Simulation summary

Crystal; System; Theory; Remark; Energy measured from the monoclinic (P21/c) bulk and a reservoir of free H2O at 0 K [meV per cation]; Energy of the parent bulk crystal relative to the bulk monoclinic (P21/c) phase [meV per cation]
a free-standing (110) film of 8 cation layers cut from polar orthorhombic (Pca21) HfO2; polar axis c, with 3 H2O taken up on each face per 36 Å² cell; LDA on r2SCAN+rVV10 geometries; not checked against measurements; -162.4; 48.6
substrate-free Hf0.5Zr0.5O2 film with a thickness of 4 cation layers, cut parallel to the (010) plane of the polar Pca21 crystal; c as the polar axis, Hf layers alternating with Zr layers, each surface carrying 2 adsorbed H2O per 27 Å²; r2SCAN+rVV10; not checked against measurements; -2.3; 38.7